Computed values

With GGA-PBEsol, we obtain for Zr2TaRu6Al3 (Cmmm) a volume per atom of 14.8 Å3/atom.
Calculations on Sc4GaN5 (Immm) with SevenNet-0 (machine-learned potential) yield a compression modulus of 206 GPa.
Calculations on Sn2ZrS5Se (#8) with rVV10 (remark: without LO-TO splitting) yield a highest-frequency Γ mode without LO–TO splitting of 314 cm⁻¹.
With LAK, we obtain for TlLu3C (#221) (same cell size and shape as La3TlC) an electronic DOS in a window of about ±0.2 eV centered on the Fermi energy of 0.143 states/eV per atom.
With SevenNet-0 (machine-learned potential), we obtain for Al2Co3Si (#123) a C44 of 111.3 GPa, an isotropic Poisson ratio (VRH) of 0.334, a longitudinal wave speed cL in a polycrystal of 6.785 km s⁻¹, a speed of sound (shear waves, polycrystal) of 3.390 km s⁻¹ and a θD^el of 505.1 K.
With r²SCAN+SOC, we obtain for ZnAu2CaSr (#44) (+2% axial strain in the [001] direction) an electronic DOS in a window of about ±0.2 eV centered on the Fermi energy of 0.433 states/eV per atom, a total energy per atom referenced to zero strain of 1.940 meV/atom and a uniaxial stress σ (positive in tension) of 1.256 GPa.
With PET-OMAD-S (machine-learned potential), we obtain for AlGaP2 (#166) ((0001) biaxial strain, ε∥ = +3%, ε⊥ = 0) a total energy per atom referenced to zero strain of 19.38 meV/atom and a mean in-plane stress σ∥ (positive = tensile) of 4.701 GPa.
With TASK, we obtain for LuFrTe2 (#194) a conduction-band effective mass of 0.48 m_0.
With GFN1-xTB (tight binding), we obtain for Al4In2P5As (#156) a lowest zone-center optical phonon frequency (negative if imaginary) of 26.10 cm⁻¹.
With WC, we obtain for Co2B (C2/m) a net magnetization of 0.62 μB per atom. As measured, Co2B (Al2Cu type, I4/mcm) has a saturation moment per atom of 0.507 μB (bulk magnetic measurements).
Calculations on CuPt2Co (#47) with r²SCAN yield a compression modulus of 217 GPa.
Calculations on Ru6WTa (#123) with PET-OMAD-S (machine-learned potential) yield a compression modulus of 297 GPa.
Calculations on CoTiSb (#129) with HSE06 yield a volume per atom of 15.8 Å3/atom.
With GGA-PBEsol, we obtain for GaSc2P (#63) a compression modulus of 90 GPa.
Calculations on PbGeAs2 (#122) with r²SCAN yield a volume per atom of 26.6 Å3/atom.
Calculations on InZnAg (#216) with SG4 yield an electronic DOS in a window of about ±0.2 eV centered on the Fermi energy of 0.342 states/eV per atom and an average Fermi velocity of 12.70 10⁵ m/s.